Calculated properties

| Compound | Space group | Method | Remark | Highest optical phonon frequency at Γ [cm-1] |
|---|---|---|---|---|
| cadmium nitride | R-3c | SevenNet-0 (machine-learned potential) | without LO-TO splitting | 400 |
| MgNOSc | P4/mmm | PET-OMAD-S (machine-learned potential) | without LO-TO splitting | 547 |